DFT results

InAlGaB₂N₅ (Cm); MACE-MPA-0 (machine-learned potential); Debye temperature (elastic) 687.8 K
CuAgBa₂ (R3m); HISS; Debye temperature (elastic) 123.5 K
AlHf₂Si₂ (Immm); HSE06; Debye temperature (elastic) 412.1 K
La3CuO6 (P2/m); PBEsol; Debye temperature (elastic) 392.9 K
AgYGe₂S₄ (P2/m); PBEsol; Debye temperature (elastic) 326.2 K
Mo₅Nb (Cmmm); HSE06; Debye temperature (elastic) 472.7 K
Mg₅HgS₃Se₃ (P3m1); PBEsol; Debye temperature (elastic) 239.9 K
CdZn₃La₂ (P6̄m2); PET-OMat-S (machine-learned potential); Debye temperature (elastic) 197.4 K
AgPdPtHf (I4̄m2); HSE06; Debye temperature (elastic) 297.9 K
AlGa₂BSb₄ (P3m1); HSE06; Debye temperature (elastic) 301.2 K
GaPOS₃ (P1); PBEsol; Debye temperature (elastic) 304.4 K
BaSO₃ (barium sulphite) (P2₁/m); PBEsol; Debye temperature (elastic) 330.4 K